Calculations on La8SiSb5Bi2 in Ibam, no. 72 (close dopant pair) with vdW-DF-cx yield a DOS within ~0.4 eV of EF of 0.490 states/eV per atom.
With WC, we obtain for NaAlSi in P4/nmm, no. 129 a DOS within ~0.2 eV of EF of 0.141 states/eV per atom.